Computed values

optB88-vdW//rev-vdW-DF2 gives scission of AlBrI* into AlI* and Br* on γ-TiAl(110) terminated by Al (remark: the same calculation in rev-vdW-DF2 missed its lab check) a transition-state energy relative to the adsorbed reactant of 0.28 eV.
ωB97M-V/C-PCM//B3LYP-D4 with no outer waters and a literature proton hydration energy predicts that the proton dissociation step [Mo(H2O)6]^3+ <=> [Mo(OH)(H2O)5]^2+ + H^+ in water (remark: the same calculation in ωB97M-V/SMD missed its lab check) has a −log₁₀ Ka (T = 25 °C) of -9.2.
r2SCAN with a full core hole gives an O atom (neighbours Zn at 1.83 Å (which has 3 O), In at 2.06 Å (5 O), In at 2.17 Å (6 O)) in amorphous phase of In-Ga-Zn-O with 2:1:1 cation stoichiometry (defect-free, quenched sample 1, 1 eV broadening, energy scale calibrated to ZnO's measured peak) (remark: not checked against measurements; a learned potential made the glass) an O K-edge absorption intensity at the top of peak 1 of 3 (as a cross section) of 1.21 Mb, an O K-edge XANES peak height (absolute cross section, 2nd of 3 peaks) of 0.63 Mb and a maximum cross-section of the 3rd of 3 peaks in the O K-edge absorption spectrum of 0.60 Mb.
DFT-PBEsol predicts that Y- and Nb-codoped o-ZrO2 (Pca2₁), Y at 12.5% and Nb at 12.5% of the cation sublattice (stress-free, one quasi-random Zr24Y4Nb4O64 cell, single domain, axis 1 the long one and 3 along the polarization as counted from fluorite) (remark: not checked against measurements) has a 33 component of the piezoelectric strain tensor d of -3.2 pm/V, a 31 component of the piezoelectric strain tensor d of -4.4 pm/V, a 32 component of the piezoelectric strain tensor d of -3.0 pm/V, a 15 component of the piezoelectric strain tensor d of -4.2 pm/V, a 24 component of the piezoelectric strain tensor d of 11.5 pm/V and a piezoelectric strain coefficient d33,f of a laterally clamped film, along c of -5.45 pm/V.
r2SCAN+rVV10//rev-vdW-DF2 gives the reaction NH3* + F* → NH2* + HF* on Co/Si-terminated CoSi(100) (remark: the same calculation in rev-vdW-DF2 missed its lab check; the slab's lower magnetic state isn't used) an activation energy relative to the separately adsorbed reactants of 1.36 eV.
LAK gives H on O's site in a stack of amorphous SiO2 between TiN(001) electrodes with 1.7 more O per nm² (2.0 Å from the electrode's outer plane at interface 1, at a site bonded to 2 Si + 1 Ti, 8.6×10¹³ per cm²) (remark: one site in one model; not checked against measurements) an E_f(EF,electrode) relative to molecular H2 and molecular O2 of 5.06 eV.
ωB97M(2)//PBE0-D3(BJ) gives the gas-phase reaction SiI(NMe2)3 → SiI(NMe2)2 + NMe2 (remark: not checked against measurements) a bond dissociation energy at 298 K (as an enthalpy) of 405.5 kJ mol⁻¹.
rev-vdW-DF2 predicts that Ni(CH3N(CH3)CH2C(CH3)O) adsorbed on Ni/Si-terminated NiSi(010) (axes b < a < c) has a Bader net charge Q_ads of -1.43 e, an adsorption-induced work function shift Δφ for a surface area of 1.16 nm² per adsorbate of -1.05 eV and a highest adsorbate normal-mode frequency (harmonic approximation) of 3049 1/cm.
HSE06 on r2SCAN geometries gives In-site-doped InAs (F-43m) with 5.6×10²⁰ Mg atoms per cm³ (3.12% of that sublattice) (periodic array of neutral dopants, at the undoped r2SCAN+rVV10 lattice, no spin-orbit coupling) (remark: not checked against measurements) a valence band maximum minus Fermi energy for the pristine crystal with an equal number of holes in the rigid-band picture of 0.190 eV and a rigid-band density of states at the Fermi level of the undoped host at the same hole concentration of 4.5e+21 per eV per cm³.
TASK on r2SCAN geometries predicts that R3m-structured InGaZnO4 with 7.7×10²⁰ Zr atoms per cubic centimeter in place of 6.25% of its In atoms (crystal with Ga and Zn in separate layers, periodic array of neutral dopants, at the undoped r2SCAN lattice, no spin-orbit coupling) (remark: not checked against measurements) has a mean energy of the lowest Zr d level in the conduction band (above the valence band edge) of 4.89 eV, a bottom of the lowest Zr d level in the conduction band (above the valence band edge) of 4.78 eV, a top of the lowest Zr d level in the conduction band (above the valence band edge) of 5.07 eV, a filling of the lowest Zr d level in the conduction band of 0.0 % and a share on Zr of the lowest Zr d level in the conduction band of 60 %.
DFT-r2SCAN gives the 98 O atoms in amorphous In-Ga-Zn oxide (In:Ga:Zn = 2:2:1) (defect-free, quenched sample 6) (remark: not checked against measurements; a learned potential made the glass) a std dev of initial-state ΔBE(O 1s) over atomic sites of 0.32 eV, a min. O 1s ΔEB (initial state, vs. mean) of -0.91 eV and a most positive initial-state O 1s chemical shift from the average binding energy of these oxygen atoms of 0.91 eV.
optB88-vdW//rev-vdW-DF2 gives Ru(10-15) with adsorbed CH2NH (remark: the same calculation in rev-vdW-DF2 missed its lab check on binding energies) a harmonic Gibbs free energy of adsorption at 10 Pa and 200 °C of -0.98 eV, a harmonic Gibbs free energy of adsorption at 10 Pa and 300 °C of -0.72 eV and a harmonic Gibbs free energy of adsorption at 10 Pa and 400 °C of -0.46 eV.
DFT-HSE06 predicts that oxygen vacancy (V_O) in the vicinity of the Al2O3/Si(001) interface (3.8 Å into the amorphous Al2O3 from interface 2, the lower (001) face of Si against Al2O3, at a site bonded to 3 Al) (remark: one site in one model) has a total spin magnetic moment (q = +2) of 0.00 Bohr magnetons and a R_min(Al-Al) across the vacancy (charge +2) of 3.45 Å.
DFT-r2SCAN predicts that the 12 O atoms (those within 4 Å of the defect) at an O vacancy (charge 0; the missing O was bonded to 3 In and 1 Ga; nearest metals Ga at 1.8 Å, In at 2.0 Å, In at 2.3 Å, In at 2.6 Å and Ga at 3.6 Å) in InGaZnO4 (amorphous) (remark: not checked against measurements; a learned potential made the glass; it may ionize in a larger cell) has a mean O 1s binding energy shift in the initial-state approximation, relative to the same atoms without the defect of 0.08 eV.
DFT-r2SCAN gives off-center P on Mo's site in MoSi2 in I4/mmm (remark: not checked against measurements) a formation energy relative to the most stable P site in the extreme Mo-rich limit, where a native defect has zero formation energy of 9.19 eV, a formation energy relative to the most stable P site in the extreme Si-rich limit, where a native defect has zero formation energy of 0.34 eV and an E_f − E_f,min for P sites at mid-range chemical potentials of 4.77 eV.
transition-state theory on rev-vdW-DF2//r2SCAN+rVV10 gives the reaction O-H* + HfCl4 → O-HfCl3* + HCl at a full inhibitor layer of methanesulfonic acid (bound by MeSO3H + OH* → CH3SO3* + H2O; 4.2 per nm²), less one molecule per cell, on amorphous HfO2 with 6.7 OH per nm² (1.19 nm² cell, gas at 10 Pa) (remark: not checked against measurements; one patch of a glass that a learned potential made; the reference layer relaxed to a lower form; with estimated vibrations) a common logarithm of the net per-site reaction rate in s⁻¹ at 150 °C, competition from other reactions ignored of 2.2, a common logarithm of the net per-site reaction rate in s⁻¹ at 250 °C, competition from other reactions ignored of 1.6 and a common logarithm of the net per-site reaction rate in s⁻¹ at 350 °C, competition from other reactions ignored of 1.3.
DFT-r2SCAN gives one hydrogen atom introduced into the amorphous Pd78Cu6Si16 structure (in one cell, at the most stable site, with nearby atoms Pd 1.81, Pd 1.83, Pd 1.86, Pd 2.23 Å away) (remark: a lowest site has an imaginary mode, so a lower one may exist; a learned potential made the glass) a Bader charge on H of -0.07 e, an approximate partial volume of H of 2.4 Å3 and a Δr_max over all host atoms (found for Pd) of 0.05 Å.
r2SCAN+rVV10 gives Zn-Si co-doped wurtzite GaN with 8.33% Zn and 8.33% Si on the cation sites (stress-free, one quasi-random Ga40Zn4Si4N48 cell) an average Born effective charge of Ga perpendicular to the c axis of 2.65 e, a mean BEC of Ga along c of 2.78 e, an average Born effective charge of Zn perpendicular to the c axis of 1.86 e, a mean BEC of Zn along c of 2.01 e, an average Born effective charge of Si perpendicular to the c axis of 3.16 e and a mean BEC of Si along c of 3.29 e.
DD-r2SCAN gives the complex formed by carbon on the silicon site and a hydrogen interstitial in 3C-SiC in F-43m, #216 (in its lowest form at each charge) (remark: not checked against measurements) a relaxation volume at charge +1, Fermi level at the top of the valence band of -3.6 Å3, a ΔV_rel (q = +1, EF = EC) of -3.9 Å3, a change in formation energy per unit tensile biaxial strain in the (001) plane for charge state +1 with the Fermi level at the valence band maximum of 72 meV/%, a strain derivative of the defect formation energy for uniaxial stress along [110] (tensile strain positive), charge state +1, EF at the VBM, minimum over defect orientations of -42 meV/% and a formation energy change per unit tensile strain under [110] uniaxial stress, highest value over orientations, q = +1, EF at the valence band maximum of 117 meV/%.
ωB97M-V//ωB97X-D3(BJ) gives LaOBr → LaBr + O (gas phase) (remark: not checked against measurements; a ground state's spin is unsure; spin-contaminated) a ΔE_diss(0 K) of 7.67 eV.
rev-vdW-DF2//r2SCAN+rVV10 gives the reaction HfCp(OMe)3 → Hf(C5H5)(OMe)2* + OMe* (with one of the surface's OH pulled off it and onto the Hf, so that the unit has no bond to the surface; HfCp(OMe)3 = (cyclopentadienyl)trimethoxohafnium) on Cu2O(100) with 5.6 bridging OH per nm² (a model of copper's native oxide) (1.43 nm² cell) (remark: r2SCAN+rVV10 missed its lab check on barriers) an activation barrier from the adsorbed state of 0.48 eV and an apparent barrier (transition state vs. separated reactants) of -0.44 eV.
PBE0-D3(BJ)//ωB97X-D3(BJ) gives the ZrI⁻ + Cl dissociation channel of electron attachment to an isolated ZrClI molecule (remark: not checked against measurements) an Eth (thermochemical, 0 K) of 4.18 eV.
ωB97M-V//r2SCAN+rVV10 gives the reaction O-H* + HfCpCl3 → O-Hf(C5H5)Cl2* + HCl (HfCpCl3 = trichloro(cyclopentadienyl)hafnium) on model native oxide of W: a-WO3, 4.1 OH nm⁻² (1.46 nm² cell) (remark: r2SCAN+rVV10 missed its lab check on barriers; a lower path may exist; one patch of a glass that a learned potential made) an activation barrier from the adsorbed state of 0.76 eV and an apparent barrier (transition state vs. separated reactants) of -0.54 eV.
DFT (LDA) predicts that the polar o-phase of Hf0.5Zr0.5O2 (Pca2_1) with Ge substituting 3.12% of the cations and 3.12% of the O sites left vacant without charge compensation (stress-free, one quasi-random Zr16Hf15GeO62 cell, uniform polarization reversal with oxygen crossing the cation planes, through Pbcm) (remark: the same calculation in r2SCAN+rVV10 missed its lab check; real films switch at far lower fields) has an Ec (intrinsic, max. path slope, forward) of 13.8 MV/cm and an intrinsic coercive field for backward switching, from the steepest slope of the energy path of 14.2 MV/cm.